Simulation summary

Calculations on the etch step (*N)2Si(OH)2 + H2O(g) → (*N)Si(OH)3 + *NH (H2O breaking the Si-N back bond; once the site has reacted with 1 H2O) on amorphous Si<sub>3</sub>N<sub>4</sub> substrate covered with NH<sub>2</sub> at 4.3 per nm² and NH at 4.3 per nm² (at the Si atom initially bonded to two O (1.63, 1.66 Å) and two N (1.75, 1.79 Å), 1.75 Å bond cleaved, 1.16 nm² surface cell) with RPBE//r2SCAN+rVV10 (remark: r2SCAN+rVV10 missed its lab check on barriers; its edge-sharing tetrahedra may be unusually reactive; one patch of a glass that a learned potential made; one site of one small amorphous model; the surface is metastable, as it has a lower form) yield an E<sub>a</sub> (from the adsorbed state) of 1.90 eV, a saddle-point energy relative to the separated-reactant asymptote of 1.76 eV and a reverse activation energy of 0.87 eV.

With hybrid DFT (HSE06), we obtain for a B<sub>i</sub> center in trigonal Te in P3<sub>1</sub>21, trigonal (remark: an unsure finite-size correction; a lower state may be missing; a charge may not be stable; unreliable, as a larger cell changes the relaxation energy greatly; this method missed its lab check on levels) a reorganisation energy λ for hole capture by a centre of charge -1 of 0.21 eV and a mean phonon energy ħω for hole capture at q = -1 of 13 meV.

Calculations on the HfI<sub>4</sub>···Si(O)(OSiH<sub>3</sub>)<sub>2</sub> pre-reactive complex leading to Hf(OSiI(OSiH<sub>3</sub>)<sub>2</sub>)I3 in the gas phase (singlet; second reactant: a molecular model of a silanone, which is an Si=O; surface modeled: silica) with ωB97X-D3(BJ) yield a Hf-I internuclear distance for the bond broken in going from reactants to products of 2.92 Å, a MBO of the Hf–I bond that breaks in the reaction of 0.62, a separation of the hafnium and oxygen atoms between which the reaction forms a bond of 4.55 Å, a Mayer bond order of the Hf–O bond formed in the reaction of 0.00, a separation of the silicon and iodine atoms between which the reaction forms a bond of 2.53 Å and a Mayer bond order of the Si–I bond formed in the reaction of 0.77.

With r2SCAN-D4//ωB97X-D3(BJ), we obtain for the gas-phase dissociative ionization e⁻ + As(OEt)2 → As(OEt)⁺ + OEt + 2 e⁻ (remark: not checked against measurements; a structure keeps a stray imaginary mode) a thermodynamic threshold (T = 0 K) of 10.72 eV.

Calculations on an F atom (bonded to W; F-W 1.86 Å) of intact adsorbed WF6 on bare Ru(0001) surface (θ = 0.99 nm⁻²) with PBEsol ΔSCF on r2SCAN+rVV10 geometries (remark: not checked against measurements) yield a F 1s BE shift (after adding the work function of the surface without adsorbates, reference: F attached to W in WF<sub>6</sub> vapor) of -4.22 eV.

Calculations on amorphous WN with one W atom replaced by Sb (mean across local environments, one per site) with DFT (r2SCAN) (remark: not checked against measurements; a learned potential made the glass; some hops differ from the host atom's; only 1 site gave a value; sites were chosen for an easy hop of the host's atom) yield a solute–vacancy binding energy for an adjacent W vacancy (positive = attraction) of 0.26 eV and a vacancy-mechanism activation energy referenced to W self-diffusion, ΔE<sub>m</sub> − E<sub>b</sub> with E<sub>b</sub> positive for attraction of -1.21 eV.

Calculations on an m-ZrO<sub>2</sub> (001) slab in vacuum (P21/c, 6 cation layers) (bare surfaces) with r2SCAN+rVV10 (remark: not checked against measurements) yield a cation layer 1–2 spacing (surface layer = 1, avg. of both sides) of 2.658 Å, a cation layer 2–3 spacing (surface layer = 1, avg. of both sides) of 2.651 Å and a cation layer 3–4 spacing (surface layer = 1, avg. of both sides) of 2.646 Å.

With RPBE ΔSCF on r2SCAN+rVV10 geometries, we obtain for a C atom (bonded to 3 H and C) of intact adsorbed BuSH on bare Mo(110) surface (θ = 0.89 nm⁻²) (remark: its lab check passed, but had no case like this; at best metastable, as a reacted form is lower; the hole is probably overscreened in this small cell) a C 1s binding energy (referenced to the Fermi level, calibrated to one measured line) of 285.08 eV.